PBE gives Lu2TaNbO8 (space group C222, No. 21) (under an applied pressure of 3 GPa) an a-axis lattice constant of 5.615 Å, a b-axis lattice constant of 10.61 Å, a cell length c of 5.615 Å, a theoretical density of 7.465 g/cm3, a mean NN distance of 2.001 Å and a mean distance d_avg of the 4 nearest atoms from the Lu site of 2.100 Å.
SevenNet-0 (machine-learned potential) predicts that Y2CdSe4 (space group P3m1, No. 156) (under an applied pressure of 1 GPa) (remark: without LO-TO splitting) has a highest Γ-point phonon frequency of 277 cm^-1.
PBE predicts that LaYTa2O8 (space group P2, No. 3) (applied [010]–[100] shear of +4.5%) has a mean NN distance of 2.003 Å, a d_min(O–first shell) of 1.879 Å and a longest O bond length in the first coordination shell of 2.241 Å.
PBE+U predicts that GdGaOSe2 (space group Pca21, No. 29) has a maximum spin magnetic moment on a single atom of 6.850 μ_B.